Calculated properties

Compound	Space group	Case	Method	Remark	Result
ZrTeSe4	P2/m	at 300 K	r²SCAN+rVV10	-	a-axis lattice thermal conductivity 1.1 W/m·K; b-direction phonon thermal conductivity k_ph 4.7 W/m·K; phonon thermal conductivity parallel to c 4.5 W/m·K
SrDy2S4	Pnma	600 K	DFT (r2SCAN)	-	a-axis lattice thermal conductivity 0.74 W/m·K; b-direction phonon thermal conductivity k_ph 1.8 W/m·K; phonon thermal conductivity parallel to c 1.0 W/m·K
SrMoN3	P1	300 K	DFT (r2SCAN)	-	κ_lat 5.2 W/m·K; phonon thermal conductivity of the isotopically pure crystal 5.3 W/m·K; lattice thermal conductivity at a grain size of 100 nm 3.6 W/m·K; phonon thermal diffusivity 2.4 mm²/s; isochoric volumetric heat capacity 2.16 MJ/(m³ K); heat-capacity-weighted anharmonic linewidth (% of frequency) 1.6
ordered Mg0.5Zn0.5O	P3m1	600 K	DFT (r2SCAN)	-	a-axis lattice thermal conductivity 23 W/m·K; b-direction phonon thermal conductivity k_ph 23 W/m·K; phonon thermal conductivity parallel to c 16 W/m·K
Dy3BeCrS7	P63	at 600 K	DFT (r2SCAN)	-	κ_lat 1.1 W/m·K; phonon thermal conductivity of the isotopically pure crystal 1.2 W/m·K; lattice thermal conductivity at a grain size of 100 nm 0.95 W/m·K; phonon thermal diffusivity 0.57 mm²/s; isochoric volumetric heat capacity 2.02 MJ/(m³ K); heat-capacity-weighted anharmonic linewidth (% of frequency) 3.8
Ba3SrBiO6	R-3	300 K	DFT (r2SCAN)	-	κ_lat 1.3 W/m·K; phonon thermal conductivity of the isotopically pure crystal 1.3 W/m·K; lattice thermal conductivity at a grain size of 100 nm 1.1 W/m·K; phonon thermal diffusivity 0.63 mm²/s; isochoric volumetric heat capacity 2.01 MJ/(m³ K); heat-capacity-weighted anharmonic linewidth (% of frequency) 6.1
Al3O4F	Cc	600 K	DFT (r2SCAN)	-	a-axis lattice thermal conductivity 5.6 W/m·K; b-direction phonon thermal conductivity k_ph 6.5 W/m·K; phonon thermal conductivity parallel to c 6.7 W/m·K
CrWO4	Cmmm	300 K	r²SCAN+U	-	κ_lat 40 W/m·K; phonon thermal conductivity of the isotopically pure crystal 40 W/m·K; lattice thermal conductivity at a grain size of 100 nm 21 W/m·K; phonon thermal diffusivity 14 mm²/s; isochoric volumetric heat capacity 2.80 MJ/(m³ K); heat-capacity-weighted anharmonic linewidth (% of frequency) 0.89
Pd3V2S8	P-3m1	300 K	r²SCAN+rVV10	-	a-axis lattice thermal conductivity 2.9 W/m·K; b-direction phonon thermal conductivity k_ph 2.9 W/m·K; phonon thermal conductivity parallel to c 2.0 W/m·K
MgNiPdO4	Imma	at 300 K	r²SCAN+U	-	a-axis lattice thermal conductivity 31 W/m·K; b-direction phonon thermal conductivity k_ph 43 W/m·K; phonon thermal conductivity parallel to c 31 W/m·K
SnGeVO6	P42nm	600 K	r²SCAN+U	-	a-axis lattice thermal conductivity 7.0 W/m·K; b-direction phonon thermal conductivity k_ph 7.0 W/m·K; phonon thermal conductivity parallel to c 8.5 W/m·K
Nb6Co7 mu phase	-	600 K	DFT (r2SCAN)	metallic, and in good metals electrons carry most of the heat; the lattice part leaves out scattering by electrons, so may be too high	a-axis lattice thermal conductivity 5.6 W/m·K; b-direction phonon thermal conductivity k_ph 5.6 W/m·K; phonon thermal conductivity parallel to c 4.5 W/m·K